First-principles data

tetragonal SnIn2Na in P4/mmm, No. 123 by DFT-r2SCAN → current spin polarisation (positive for majority spin) 0.0 %
tetragonal Ag2BaSb2 in P4/nmm, No. 129 by DFT-r2SCAN → current spin polarisation (positive for majority spin) 0.0 %, lowest Drude plasma frequency in any crystal direction 1.98 eV, largest principal value of the plasma frequency tensor 4.87 eV, ρ0λ 22.7 10⁻¹⁶ Ω m², resistivity–mean free path product along the most favorable axis 16.9 10⁻¹⁶ Ω m², highest ρλ among the transport axes 73.3 10⁻¹⁶ Ω m²
FeSi-type cobalt monosilicide by DFT-r2SCAN → current spin polarisation (positive for majority spin) 0.0 %
Li7F in R-3m by r²SCAN+rVV10 → current spin polarisation (positive for majority spin) 0.0 %, √⟨v_F²⟩ 7.82 10⁵ m/s, lowest Drude plasma frequency in any crystal direction 0.23 eV, ρ0λ 13.2 10⁻¹⁶ Ω m², resistivity–mean free path product along the most favorable axis 8.8 10⁻¹⁶ Ω m², largest principal value of the plasma frequency tensor 6.66 eV
trigonal Zn2Li3Si2 in P3m1, No. 156 by r²SCAN+rVV10 → current spin polarisation (positive for majority spin) 0.0 %, √⟨v_F²⟩ 6.58 10⁵ m/s, lowest Drude plasma frequency in any crystal direction 0.99 eV, ρ0λ 21.1 10⁻¹⁶ Ω m², resistivity–mean free path product along the most favorable axis 15.0 10⁻¹⁶ Ω m², highest ρλ among the transport axes 117.5 10⁻¹⁶ Ω m²
rhombohedral Al4Zr3C6 in R-3m, No. 166 by DFT-r2SCAN → current spin polarisation (positive for majority spin) 0.0 %, lowest Drude plasma frequency in any crystal direction 0.85 eV, largest principal value of the plasma frequency tensor 3.07 eV, ρ0λ 38.2 10⁻¹⁶ Ω m², resistivity–mean free path product along the most favorable axis 26.8 10⁻¹⁶ Ω m², highest ρλ among the transport axes 252.6 10⁻¹⁶ Ω m²
hexagonal Ga2Y2I in P63/mmc, No. 194 by r²SCAN+rVV10 → current spin polarisation (positive for majority spin) 0.0 %, √⟨v_F²⟩ 4.84 10⁵ m/s, lowest Drude plasma frequency in any crystal direction 1.47 eV, ρ0λ 26.4 10⁻¹⁶ Ω m², resistivity–mean free path product along the most favorable axis 19.2 10⁻¹⁶ Ω m², highest ρλ among the transport axes 108.1 10⁻¹⁶ Ω m²
orthorhombic OsYB2 in Pnma, No. 62 by DFT-r2SCAN → current spin polarisation (positive for majority spin) 0.0 %, lowest Drude plasma frequency in any crystal direction 1.62 eV, largest principal value of the plasma frequency tensor 1.99 eV, ρ0λ 33.7 10⁻¹⁶ Ω m², resistivity–mean free path product along the most favorable axis 30.0 10⁻¹⁶ Ω m², highest ρλ among the transport axes 39.0 10⁻¹⁶ Ω m²
RhPdH4 in P4/mmm by DFT-r2SCAN → current spin polarisation (positive for majority spin) 0.0 %
orthorhombic WTbC2 in Pnma, No. 62 by DFT-r2SCAN → current spin polarisation (positive for majority spin) 0.0 %, lowest Drude plasma frequency in any crystal direction 2.48 eV, largest principal value of the plasma frequency tensor 3.67 eV, ρ0λ 22.5 10⁻¹⁶ Ω m², resistivity–mean free path product along the most favorable axis 17.9 10⁻¹⁶ Ω m², highest ρλ among the transport axes 32.9 10⁻¹⁶ Ω m²
rhombohedral Ga4PtSrSi2 in R-3m, No. 166 by r²SCAN+rVV10 → current spin polarisation (positive for majority spin) 0.0 %, √⟨v_F²⟩ 7.37 10⁵ m/s, lowest Drude plasma frequency in any crystal direction 3.42 eV, ρ0λ 24.6 10⁻¹⁶ Ω m², resistivity–mean free path product along the most favorable axis 21.4 10⁻¹⁶ Ω m², highest ρλ among the transport axes 35.0 10⁻¹⁶ Ω m²
tetragonal In4Rb in I4/mmm, No. 139 by r²SCAN+rVV10 → current spin polarisation (positive for majority spin) 0.0 %, √⟨v_F²⟩ 9.45 10⁵ m/s, lowest Drude plasma frequency in any crystal direction 2.68 eV, ρ0λ 23.9 10⁻¹⁶ Ω m², resistivity–mean free path product along the most favorable axis 18.2 10⁻¹⁶ Ω m², highest ρλ among the transport axes 62.3 10⁻¹⁶ Ω m²